| formula | space group | system | functional | remark | result | experiment |
|---|---|---|---|---|---|---|
| Ta2NbN3 | P-6 | - | DFT-PBE | - | lowest zone-center optical phonon frequency (negative if imaginary) 147.3 1/cm | - |
| ZrNbN2 | P4/mmm | -0.75% uniaxial strain parallel to [100] | DFT-PBE | - | volume 11.4 Å³ per atom | - |
| Co5Ga3GeSi | Cmcm | - | DFT-PBE | - | cell length a 3.830 angstrom; b-axis lattice constant 12.07 angstrom; cell length c 11.02 angstrom | - |
| ScIn3O6 | Cm | - | SevenNet-l3i5 (machine-learned potential) | - | formation energy -1.99 eV/atom | - |
| Mo | Im-3m | started as Fmmm | revTPSS | - | D(E) averaged from about 0.2 eV below to about 0.2 eV above E_F 0.597 states/eV per atom; avg. Fermi velocity v_F 7.935 10⁵ m/s; energy relative to bcc 0.02 meV atom⁻¹ | - |
| Zr3Mo2Si3 | P63/mcm | - | RPBE | - | D(E) averaged from about 0.4 eV below to about 0.4 eV above E_F 0.583 states/eV per atom | - |
| ZrSiO4 (zirconium(IV) silicate) | F-43m | biaxial ε_∥ = -0.5%, (110) plane | DFT-PBEsol | - | calculated band gap 5.02 eV | unstrained ZrSiO4 (amorphous): band gap 6.0 eV |
| AlB7N8 | Imm2 | - | GFN1-xTB (tight binding) | doubtful: it relaxed to a cell whose proportions differ from the given one's by over 8% | volume 10.6 Å³ per atom | - |